- single layer of SnS-type GeS, -2% uniaxial armchair strain, no in-plane Poisson relaxation, optimization started from the polar phase: r2SCAN+rVV10 (remark: not checked against measurements) shortest germanium–sulfur distance for 5-coordinate germanium 2.40 Å, d_max(Ge–S) for 5-coordinated Ge 3.40 Å
- gaseous Ge(SMe)4⁻, doublet, anion of: tetrakis(methanethiolato)germane: ωB97X-D3(BJ) shortest centre–ligand Ge–S bond distance 2.277 Å, longest centre–ligand distance r_max(Ge–S) 2.406 Å, min ∠S-Ge-S 92 degrees, ∠(S–Ge–S)_max 158 degrees